Computed values

According to HSE06 hybrid DFT, a La-for-Hf substitution (La$_{Hf}$) in hafnia [Pca2$_1$, No. 29] (charge +1, spin 1, about C1 symmetry, nucleus: La with 8 O at 2.28 to 3.03 Å, part of the defect, 4.7 Å from the atom with the most spin) (remark: a lower, rearranged state exists; the defect's images may have set the spin's place; the electron may be partly the host's own; the isotropic part lacks core polarization) has an isotropic HFCC for lanthanum-139 of 70.3 MHz and an anisotropic HF constant b of ¹³⁹La (defined by A∥ = a + 2b) of 22.3 MHz. According to HSE06-D3(BJ)//r2SCAN+rVV10 with a CCSD(T) cluster correction, the reaction O-SiH3* + MeOH → O-SiH2(OMe)* + H2 (co-reactant's ligand exchange; following O-H* + SiH3(NiPr2) → O-SiH3* + HNiPr2; the grafted Si is bonded to one O of the surface) on α-cristobalite SiO$_2$(101) surface with 4.9 single silanol groups/nm² (1.63 nm² supercell) (remark: r2SCAN+rVV10 missed its lab check on barriers; a higher saddle may lie on the way) has an activation energy from the adsorbed state of 1.69 eV, a relative energy of the TS (separated reactants = 0) of 0.94 eV and a reverse activation barrier E$_a$,r with respect to the adsorbed products of 2.29 eV. At the DD-r2SCAN level, a Si-for-Zr substitution neighboring a Ge-for-Zr substitution (Si$_{Zr}$–Ge$_{Zr}$) in baddeleyite (zirconium dioxide) (most stable geometry for each charge state) (remark: not checked against measurements) shows a relaxation volume ΔV$_{rel}$ of the -2 charge state, Fermi energy at the valence band edge of 18.7 Å3, a ΔV$_{rel}$ (q = -2, E$_F$ = E$_C$) of 18.1 Å3, a strain derivative of the defect formation energy, dE_f/dε, for biaxial tension in the (001) plane, q = -2, E$_F$ at the VBM of -51 meV/% and a slope of defect formation energy vs. tensile strain, uniaxial stress along [100], charge -2, Fermi level at the valence band edge of -173 meV/%. According to r2SCAN+rVV10, a supported Pt_6 cluster on 1L PtSe$_2$ (1T polytype) (energetically preferred flat adsorption geometry) has a min. d(Pt–Pt), intracluster of 2.52 Å, a d$_{min}$(Se_surf) of 2.32 Å, a cluster net charge from Bader analysis of -0.49 e, a cluster-projected net spin moment, Hirshfeld scheme of 0.0 μ_B and an E$_{adh}$, frozen free-cluster reference (positive = bound) of 6.19 eV. According to r2SCAN meta-GGA, an In atom (neighbours O at 2.13, 2.15, 2.22, 2.36 and 2.64 Å; H at 1.70 Å; nearest metal Zn at 2.87 Å; 1.7 Å from the defect) at interstitial H (charge -1; as H on metal; nearest metals In at 1.7 Å, Ga at 2.5 Å, Ga at 3.1 Å, Ga at 3.1 Å and In at 3.2 Å) in amorphous In-Ga-Zn-O (In:Ga:Zn = 1:2:1) (remark: not checked against measurements; a learned potential made the glass; usually not the lowest form at this charge; without the cell's charged background, about 0.2 eV higher per unit of positive charge; with the core hole its sign may differ) has an initial-state In 1s core-level shift (CLS) from the mean In binding energy in the defect-free film of -0.13 eV and a defect-induced initial-state shift in the In 1s binding energy of the same atom of -0.72 eV. At the rev-vdW-DF2 on r2SCAN+rVV10 geometries level, the reaction Ga-O + CH3OH → Ga-OCH3 + H-O of one molecule with one Ga-O bond in non-crystalline InGaZnO$_4$ (typical Ga–O bond 1.86 Å, attacked Ga with 5 O, leaving O bonded to 2 Ga, 1 In and 1 Zn, angles to the bond 91°, 100° and 158°) (remark: barely checked against measurements; a learned potential made the glass; other bonds change too; probably about 0.2 eV too low, to judge by coupled cluster on molecules; the search is unsure in glasses with a metal; the attacked bond doesn't fully break) shows a reaction barrier measured from the molecule's most stable state beside the bond of 0.92 eV. According to HSE06 hybrid DFT, an Au-for-Ga substitution (Au$_{Ga}$) in cubic gallium(III) arsenide (charge 0, spin 1, about C3v symmetry, nucleus: As with 3 Ga at 2.43 to 2.46 Å and 1 Au at 2.53 Å, 2.53 Å from the atom with the most spin, mean of 3 alike) (remark: the ground state is unsure; sensitive to the k-mesh; the isotropic part lacks core polarization; in a test radical the isotropic part was over 25% off the all-electron value) has a ⁷⁵As isotropic hyperfine coupling constant a$_{iso}$ of 64.0 MHz and an axial hyperfine interaction parameter b for ⁷⁵As (where A∥ = a + 2b) of 44.1 MHz. According to HSE06 hybrid DFT, N on O's site next to Ta on Hf's site in HfZrO4 [Pc] (polar orthorhombic phase, Hf and Zr in alternate (001) planes, charge -1, spin 1/2, on the O site with 2 Hf and 2 Zr at a mean 2.19 Å, about C1 symmetry, nucleus: Ta with 1 N at 2.03 Å and 6 O at 2.06 to 2.35 Å, part of the defect and with the most spin) has a spin-up minus spin-down electron count in the atom's Voronoi cell of 0.655 electrons, an atomic s spin population ρ$_s$ (PAW sphere) of 0.087 electrons, a p-orbital spin population in the atom's PAW sphere of 0.001 electrons, an integrated d spin density inside the atomic PAW sphere of 0.647 electrons and a f-projected spin magnetization within the atom's PAW sphere of 0.001 electrons. At the PBE0-D3(BJ)//ωB97X-D3(BJ) level, the gas-phase dissociative electron attachment e⁻ + CoCp(CO)(CNMe) → Co(CO)(CNMe) + Cp⁻ (CNMe: methyl isocyanide) (remark: not checked against measurements) shows a thermodynamic threshold energy at 0 K of 1.44 eV. At the RPBE//rev-vdW-DF2 level, AlCpCl2 adsorbed on Al-terminated Ni2Al3(10-11) (remark: the same calculation in rev-vdW-DF2 missed its lab check) shows a ΔE$_{ads}$ (negative for stable adsorption) of -1.46 eV and an E$_{form}$ using solid Al and CH$_4$, HCl and H$_2$ gases as references of 2.97 eV. At the HSE06 hybrid DFT level, a Si atom (bonded to 4 O at 1.60 to 1.64 Å; 3.4 Å from the defect's centre; 1.2 Å into the amorphous SiO2 from the interface) at an O vacancy (charge 0; 2.9 Å into the amorphous SiO2 from the interface) in a stack of atomistic model 2 of the all-amorphous SiO$_2$-on-InGaZnO$_4$ stack (remark: one small model of the interface; includes a wider rearrangement of the stack; atoms move off their sites; the carrier is trapped on other atoms nearby) shows an IAO partial charge on Si in the ground state of 1.80 e. According to PBEsol with a finer k-mesh on r2SCAN+rVV10 geometries, a zero-bias junction of w-Al$_{0.67}$Sc$_{0.33}$N(0001) with Ti-terminated TiN(111) on both sides (8 cation planes thick, ordered alloy with zigzag chains of the rarer cation, rock-salt TiN strained to fit the film, abrupt single-domain model, with Hf in place of all the outermost cations at its top interface) (remark: not checked against measurements; the electrode is strained by up to 5.6%) has an excess energy of the P↑ state over the P↓ state of -0.76 J/m^2. According to transition-state theory on rev-vdW-DF2 with r2SCAN+rVV10's prefactor, a single hydrogen adatom on bare WC(0001) ending in W (remark: the same calculation in r2SCAN+rVV10 missed its lab check on barriers) has a hopping rate per path in the easiest direction at 25 °C of 2.7e+07 s⁻¹, a hopping rate per path in the easiest direction at 100 °C of 3.9e+08 s⁻¹, a hopping rate per path in the easiest direction at 250 °C of 8.8e+09 s⁻¹ and a hopping rate per path in the easiest direction at 400 °C of 5e+10 s⁻¹. At the ωB97M(2) with measured sublimation enthalpies level, the reaction Ru(dmbd)(CO)3(g) + 2 HCHO(g) → Ru(s) + 3 C2H2(g) + 5 CO(g) + 4 H2(g) (dmbd: 2,3-dimethylbutadiene) (remark: the same calculation in ωB97M-V missed its lab check) shows an enthalpy change of the reaction at 298 K of 9.16 eV. According to dielectric-dependent r2SCAN hybrid on r2SCAN geometries, O interstitial at the perfect 1/3⟨11-20⟩(0001) screw dislocation in aluminum nitride [P6$_3$mc, No. 186] (Burgers vector 1/3⟨11-20⟩, line along ⟨11-20⟩, core structure: shuffle set, in the middle of a six-membered ring, one defect per 12.4 Å of line) (remark: the same calculation in r2SCAN missed its lab check in Si; the core shifts or is rebuilt, so it depends on the defects' spacing) has a dislocation binding energy of the defect with charge 0, positive if attractive of 4.13 eV. According to r2SCAN meta-GGA, gallium antimonide [F$\bar{4}$3m, No. 216] ((111)[11$\bar{2}$] shear at a constant hydrostatic pressure of 4 GPa, other stress components relaxed, stress and strain relative to the hydrostatic state) has an enthalpy change on shearing to 1.4% strain at constant pressure of 0.5 meV atom⁻¹, an enthalpy change on shearing to 3.5% strain at constant pressure of 3.0 meV atom⁻¹, an enthalpy change on shearing to 7% strain at constant pressure of 11.5 meV atom⁻¹, an enthalpy change on shearing to 10.5% strain at constant pressure of 24.7 meV atom⁻¹, an enthalpy change on shearing to 14% strain at constant pressure of 41.8 meV atom⁻¹ and an enthalpy change on shearing to 17.5% strain at constant pressure of 61.7 meV atom⁻¹.